Calculated properties

Sr2CaF6 (11-20) in P-3m1, trigonal, 7.9 Å thick
functional: PW91
remark: doubtful: it includes the strain energy of another functional's geometry
surface energy: 0.48 J/m2

α-Ta (001), 5.0 Å thick
functional: DFT (PBE)
density of states within about 0.2 eV of the Fermi level: 0.810 states/eV per atom

HfTiS2Se2 in Pm, monoclinic, freestanding sheet, N = 2 layers
functional: DFT (PBEsol)
remark: doubtful
density of states within about 0.2 eV of the Fermi level: 0.122 states/eV per atom

Pt5InP in P4/mmm, tetragonal, Al(In), 1 in every 4 substituted
functional: DFT (PBE)
density of states within about 0.4 eV of the Fermi level: 0.246 states/eV per atom